1. KYSiS4 (P2_1): DFT-r2SCAN formation enthalpy -1.65 eV per atom